Computed values

Ni in place of one Si atom 0.3 Å below the Ni/Si-terminated NiSi(111) surface, axes b < a < c, Ni relaxes off the site by rev-vdW-DF2 -> perpendicular height of nickel measured from the outermost atoms of the clean surface -0.78 Å, Ni displacement from the ideal lattice site 1.46 Å, r(Ni–nearest Si) 2.14 Å, r(Ni–Ni) to the nearest neighbouring Ni atom 2.34 Å, QTAIM charge of Ni -0.52 e, maximum displacement of the host atoms 0.31 Å
monoclinic hafnia (No. 14), O vacancy defect next to Hf-site Sn, on the O site with 3 Hf neighbours at a mean 2.08 Å, net spin 0 μB at charge +2 and 1 μB at charge +1, in a metastable form at charge +1 by HSE (remark: one charge is never the lowest (negative U); the host also self-traps holes; such energies were too low in their lab check) -> vertical transition energy for radiative hole capture, initial charge state +1 1.80 eV, vertical photoionisation energy for hole release from charge state +2 4.93 eV
F adatom on Al/Rh-terminated RhAl(110) by detailed balance with unit sticking on r2SCAN+rVV10//rev-vdW-DF2 (remark: the same calculation in rev-vdW-DF2 missed its lab check on binding energies) -> log10(k_d/s⁻¹) for desorption at 200 °C -34.2, log10(k_d/s⁻¹) for desorption at 300 °C -25.8, log10(k_d/s⁻¹) for desorption at 400 °C -19.9
organosilicate glass (SiCOH) with two methyl groups to three Si (modelled as Si27C18O45H54), one Kr atom, at one cell's bottleneck, centred 1.68 Å from the nearest atom of the undisturbed glass, closest contact Kr to H 2.74 Å, at the transition state by r2SCAN+rVV10 (remark: the glass is a bond-switching model) -> ω_harm of the guest (highest mode, fixed host) 90 cm-1, 2nd highest guest harmonic frequency in the frozen-host approximation 60 cm-1
Si(100)-(2×1), with one H on each dimer atom, surface Si atom (bonded to 3 Si, and to Si of the adsorbate; level with the adsorbate-free surface's top heavy atom) beside the adsorbed product of the step Si-H* + SiH2(NEt2)2 → Si-SiH2(NEt2)* + HNEt2, coverage 0.85 per nm² by r2SCAN on r2SCAN+rVV10 geometries (remark: the product may have lower forms) -> ground-state Bader charge of Si -0.04 e, Q_Bader of Si (final state, incl. core-hole charge) -1.48 e
Langmuir–Hinshelwood step RhF5* + AlH3F* → RhHF5* + AlH2F* on Rh(111) by rev-vdW-DF2 (remark: this method missed its lab check; a much lower path may exist; only an estimate, as no saddle converged; further bonds break past the saddle) -> reaction barrier referenced to the separately adsorbed reactants 2.13 eV
one Co atom on free-standing graphene with a six-atom hole (one ring) whose 6 rim atoms are replaced by O, where it lands, in a periodic sheet of 66 atoms by r2SCAN+rVV10 -> adatom-side work function 4.17 eV
gas-phase dissociative ionization e⁻ + Zn(SiMe3)2 → Zn(SiMe3)⁺ + SiMe3 + 2 e⁻ by ωB97M-V//ωB97X-D3(BJ) (remark: not checked against measurements) -> thermodynamic threshold (T = 0 K) 8.64 eV
chain-C6 adsorbed on Si-terminated C54-TiSi2(111), chain-C6: a chain of bare carbon atoms by rev-vdW-DF2 (remark: the surface itself rearranges) -> nearest-neighbour C_ads–Si_surf distance 1.88 Å, nearest-neighbour C_ads–Ti_surf distance 2.16 Å, maximum C–C bond distance in the adsorbate 1.46 Å
gallium(III) oxide (Ga2O3) (No. 12), brittle cleavage parallel to the (100) crystallographic plane, β-gallia-type structure, axes b < c < a, β = 104°, cut between atomic planes 1.83 Å apart, with O outermost on both sides by r²SCAN (remark: on a k-mesh that may miss the band edges) -> calculated band gap at a rigid opening of 0.15 Å 2.91 eV, calculated band gap at a rigid opening of 0.3 Å 2.84 eV, calculated band gap at a rigid opening of 0.38 Å 2.81 eV, calculated band gap at a rigid opening of 0.45 Å 2.78 eV, calculated band gap at a rigid opening of 0.6 Å 2.71 eV, calculated band gap at a rigid opening of 0.8 Å 2.64 eV
hydroxylated monoclinic ZrO2(-111) facet bearing 4.5 bridging OH groups per square nanometer, reaction Zr(NMe2)4 → Zr(NMe2)3* + NMe2* (Zr(NMe2)4 = tetrakis(dimethylamido)zirconium) at a full inhibitor layer of (dimethylamino)trimethylsilane (bound by SiMe3(NMe2) + H* → SiC3H9* + C2H7N; 3.0 per nm²), 1.33 nm² cell, gas at 10 Pa by transition-state theory on HSE06-D3(BJ)//r2SCAN+rVV10 (remark: not checked against measurements; a higher saddle may lie on the way; from a constrained structure, not a true saddle; with estimated vibrations) -> Arrhenius E_a of the reaction from the adsorbed state at 250 °C 3.47 eV, log10 of the first-order rate constant for reaction of the adsorbed species, in s⁻¹, at 250 °C -26.6, log10 of the probability of reaction per gas-surface collision at 250 °C -39.0
reaction MoBr* → Mo* + Br* on Si-terminated tetragonal MoSi2(112) precovered with 7.3 Si per nm², 1.24 nm² cell by harmonic transition-state theory on rev-vdW-DF2 (remark: this method missed its lab check on clean surfaces' barriers; the search may have missed a lower arrangement of the layer; only an estimate, as no saddle converged) -> base-10 logarithm of the forward reaction rate constant in s⁻¹ at 200 °C 8.7, base-10 logarithm of the forward reaction rate constant in s⁻¹ at 300 °C 9.3, base-10 logarithm of the forward reaction rate constant in s⁻¹ at 400 °C 9.8
CHC(C)O adsorbed on Mo(110) by RPBE//rev-vdW-DF2 (remark: the same calculation in rev-vdW-DF2 missed its lab check) -> formation energy referenced to gas-phase CH4, H2O and H2 4.29 eV
ZnH + Cl⁻ channel of DEA to gaseous ZnHCl by CCSD(T)//ωB97X-D3(BJ) (remark: not checked against measurements) -> thermodynamic threshold (T = 0 K) 1.18 eV
gas-phase reaction e + SiHClI → SiHI + Cl⁺ + 2e by PBE0-D3(BJ)//ωB97X-D3(BJ) (remark: not checked against measurements) -> thermodynamic threshold (T = 0 K) 16.45 eV
F-43m SiGe containing 3.7×10²⁰ cm⁻³ of C_Ge defects (1.56% of Ge sites), ordered alloy, periodic array of neutral dopants, at the undoped r2SCAN lattice, no spin-orbit coupling by TASK on r2SCAN geometries (remark: not checked against measurements) -> position of the L conduction-band minimum relative to E_c before doping 0.541 eV, dopant-induced change in the L-valley offset from the conduction band edge 0.048 eV